Computed values

r²SCAN+rVV10 run on KLaSe4 (potassium lanthanum selenide) (space group No. 125) finished: electron effective mass in the ab plane = 0.38 m0, electron effective mass along [001] = 5.0 m0
DFT (r2SCAN) run on BaZnF6 (barium zinc fluoride) (space group No. 166) finished: bulk elastic modulus = 56 GPa